formula, system, method, remark, result
a-HfO2 functionalized with OH at 6.7 groups/nm², "surface Hf atom (bonded to 6 O, and to O of the adsorbate; 3.3 Å below the adsorbate-free surface's top heavy atom) beside intact adsorbed CF3COOH, θ = 0.84 nm⁻²", r²SCAN ΔSCF on r²SCAN+rVV10 geometries, "its lab check passed, but had no case like this; one small patch, and a learned potential made the glass; its calibration, in a metal, may not carry over; at best metastable, as a reacted form is lower; a bond of the surface opens; less sure for a transition metal in a compound", Hf 4f7/2 XPS peak position on a binding-energy scale zeroed at the adsorbate-free surface's vacuum level and calibrated with one measured line 20.69 eV
tetragonal (P42/nmc) ZrO2 with Pb on 3.12% of the cation sites and compensating vacancies on 1.56% of the O sites, "stress-free, one quasi-random Zr31PbO63 cell", PBEsol, the same calculation in r2SCAN+rVV10 missed its lab check, "energy difference from the polar Pca2_1 phase, E − E(Pca2_1) 25.0 meV per formula unit"
Σ7 (321)[-111] symmetric tilt grain boundary in diamond-cubic C, -, HSE06, not checked against measurements, ideal work of separation 7.55 J m⁻²
"amorphous multicomponent oxide with In, Ga and Zn cations in a mole ratio of 1:1:2", "Zn atom (bonded to 4 O; 2.48 Å from the defect) at interstitial H (charge -1; as a hydroxyl; nearest metals Zn at 2.4 Å, Zn at 2.4 Å, Zn at 2.5 Å, Ga at 2.8 Å and In at 3.0 Å)", r2SCAN, "not checked against measurements; a learned potential made the glass; it may ionize in a larger cell; metals trap two of the electrons, and in HSE06 such forms are almost never as stable as charge +1; without the cell's charged background, about 0.2 eV higher per unit of positive charge; with the core hole its sign may differ", "initial-state ΔBE(Zn 1s) vs. the Zn mean in the defect-free film -0.52 eV; Zn 1s binding energy shift in the initial-state approximation, relative to the same atom without the defect 0.09 eV"
"nitrogen incorporated in place of oxygen in an amorphous oxide of In, Ga and Zn in the atomic ratio 2:1:2", "in place of an O atom that was bonded to two Zn (1.93, 1.93 Å) and two In (2.16, 2.22 Å)", DD-PBE0, "a learned potential made the glass; not checked against measurements, and a related check on crystals missed; a single hole may be bound too weakly; one site in one model", effective U parameter (correlation energy) -0.12 eV
tetragonal (P42/nmc) ZrO2 doped with 3.12 at.% Ge (cation basis), "unstressed, disorder represented by a single Zr31GeO64 quasirandom cell", r²SCAN+rVV10, -, ECN of Ge 4.0; mean interatomic distance from Ge to its bonded neighbors 1.794 Å; ECN of Zr 6.7; mean interatomic distance from Zr to its bonded neighbors 2.153 Å; ECN of O 3.2; mean interatomic distance from O to its bonded neighbors 2.131 Å
H_i in a-Ga-Zn-O (Ga:Zn = 1:2), -, HSE06 (relaxed in HSE06), a learned potential made the glass; not checked against measurements; in r2SCAN it would probably ionise first at some sites; a larger cell would probably lower r2SCAN's barrier at some sites, "inter-site standard deviation of the lowest single-step barrier, metal-bound H to hydroxyl, charge -1 0.37 eV"
amorphous indium gallium oxide (2:1 In:Ga) with one O replaced by Cl, "O site with original O–In bond lengths of 2.08, 2.14, 2.15 and 2.40 Å, E_F at the CBM, referenced to ½Cl2 and ½O2", HSE06, a learned potential made the glass; not checked against measurements; one site in one model; includes a lasting rearrangement of the glass, "defect formation energy, q = -1 3.86 eV"